DFT results

At the PBE level, the (100) surface of TaSiAs in P4/nmm (8.8 Å film) shows an E_surf of 1.9 J/m2.